Calculated properties

At the r²SCAN+rVV10 level, In-doped monoclinic Hf0.5Zr0.5O2 (P21/c) with In on 12.5% of cation sites and charge-compensating vacancies on 3.12% of O sites (zero stress, one Hf14Zr14In4O62 special quasirandom structure (SQS)) shows an effective number of nearest neighbors of O of 3.4 and a mean interatomic distance from O to its bonded neighbors of 2.133 angstrom. At the ωB97M-V/SMD//B3LYP-D4 level, Si-N bond breaking by OH⁻(aq) in SiCN modeled as a Si(CH3)2(NH2)-NHSiH3 cluster (3 additional explicit H₂O, etchant at 1 mol L⁻¹, associative reaction path) (remark: this method missed its lab check; ωB97M-V's Si-N barriers are far below those from measured etch rates) shows a gas-phase electronic contribution to the activation free energy at 25 °C of -31.1 kJ mol⁻¹, an implicit solvation term in ΔG‡ (25 °C) of 38.7 kJ mol⁻¹, a contribution of the zero-point energy change to the free energy of activation at 25 °C of 14.0 kJ mol⁻¹, a ΔH_therm contribution to ΔG‡(25 °C) of -7.3 kJ mol⁻¹ and a −TΔ‡S (25 °C) of 70.7 kJ mol⁻¹. According to rev-vdW-DF2, CHNH adsorbed on Si-terminated t-MoSi2(112) has a minimum adsorbate–surface C–Si distance of 1.92 angstrom, a minimum adsorbate–surface C–Mo distance of 2.32 angstrom, a minimum adsorbate–surface N–Si distance of 1.74 angstrom, a C–H bond distance in the adsorbate of 1.10 angstrom, a C–N bond distance in the adsorbate of 1.42 angstrom and a N–H bond distance in the adsorbate of 1.02 angstrom. According to RPBE on rescaled r²SCAN geometries, a free-standing 1.24 nm thick (111) film of TiSi2 (Fddd) (with a the shortest axis and c the longest, 20 atomic layers, both faces Si-terminated and cut 0.28 Å above the next Si layer, 300 K, current along [10-1]) (remark: not checked against measurements; partly reconstructed from the ideal cut) has a ballistic conductance normalised to width of 6.12 G₀/nm, a Sharvin conductance per unit area of 0.378 ×10¹⁵ S/m², a ballistic G/A as a fraction of the bulk value of 0.657 and a conductivity relative to bulk at the same constant relaxation time of 0.337. At the r²SCAN+rVV10 level, HfO2 (Pca2₁) doped with Ti at 12.5% of the cation sublattice (stress-free, one Hf28Ti4O64 SQS, monodomain, 1 = long axis, 3 = polarization direction with fluorite as the nonpolar reference) (remark: not checked against measurements; functionals disagree widely) shows a piezoelectric modulus d33 of -2.6 pm/V and a piezoelectric strain coefficient d33,f of a laterally clamped film, along c of -4.80 pm/V. At the r²SCAN+rVV10 level, the etch step (*Si)2(*SiH)SiH + HCl(g) → (*Si)(*SiH)SiHCl + *SiH (HCl breaking the Si-Si back bond) on H-terminated Si(100)-(2×1), one H per dimer atom (lateral cell area of 1.18 nm²) shows a ΔZPE of adsorption before reaction of 0.03 eV and a zero-point correction to ΔEr, infinitely separated reactants to product of 0.07 eV. According to rev-vdW-DF2, the reaction H2* → 2 H* on Mo(110) precovered with 10.7 F per nm² (1.12 nm² cell) (remark: this method missed its lab check on clean surfaces' barriers; the layer has a lower arrangement that the search missed) has an Ea,rev (from separately adsorbed products) of 1.13 eV, an ETS − E(gas-phase reactant) of -0.01 eV and a change in transition-state energy from the clean surface, with both energies relative to the gas of 0.32 eV. According to HSE06 on r²SCAN geometries, an O atom (bonded to 3 In and 1 Zn; 3.65 Å from the defect) at an O vacancy holding one H (charge -1; as H on metal; the missing O was bonded to 4 In; nearest metals In at 1.9 Å, In at 2.1 Å, In at 2.3 Å, In at 2.6 Å and Zn at 3.1 Å) in In-Zn-O in the amorphous phase (In:Zn at. ratio 1:1) (remark: such values missed their lab check; a learned potential made the glass; it may ionize in a larger cell; metals trap two of the electrons, and in HSE06 such forms are almost never as stable as charge +1) has a NQCC C_Q for ¹⁷O of 3.66 MHz. At the RPBE//r²SCAN+rVV10 level, the reaction In(NMe2)2* + F* + Ga(NMe2)3(g) → In(NMe2)3* + GaF(NMe2)2(g) at a top In atom (originally bonded to 3 O and 3 F) on fluorinated (111) surface of cubic bixbyite In2O3, 3.4 F atoms/nm² (lateral cell area of 1.78 nm²) (remark: not checked against measurements; a state may be metastable) shows a reaction energy of ligand uptake of 1.20 eV. At the PBE0-D3(BJ) level, the gas-phase reaction SEt2 → SHEt + C2H4 (remark: not checked against measurements) shows a single-step barrier height in enthalpy at 298 K of 269.9 kJ mol⁻¹ and a ΔS‡ (298 K, 1 bar), one step of 13 J/(mol K). At the r²SCAN+rVV10//rev-vdW-DF2 level, the sublimation 1/2 Y2(C4H14NSi2)6(s) → YC12H42N3Si6(g) (C4H14NSi2 has SMILES C[SiH](C)[N-][SiH](C)C) (molecular crystal, space group P-1, 2 formula units per primitive cell) (remark: the same calculation in rev-vdW-DF2 missed its lab check on differences between like compounds) shows an electronic energy change on sublimation (no vibrational terms) of 172.5 kJ mol⁻¹ and a subl. enthalpy (298 K) of 165.1 kJ mol⁻¹. At the r²SCAN+rVV10 level, a C atom (in C5H8O2; bonded to O and 2 C, and to C of the surface) of reacted acetylacetone (enol) (turned into C6H11O2 (with CH3 from the slab, on Si)) on trimethylsilylated α-cristobalite SiO2(101) (2.4 OSiMe3/nm², 2.4 OH/nm²) (adsorbed at a surface density of 0.61 × 10¹⁴ per cm²) (remark: one of several forms of this termination; other products may be lower) shows a bond distance R(C–O) of 1.45 angstrom, a shortest C–C bond of 1.51 angstrom, a longest C–C bond length of 1.52 angstrom, a C–C bond distance to the substrate surface of 1.53 angstrom and a perpendicular height above the outermost heavy atom of the adsorbate-free substrate of -0.4 angstrom.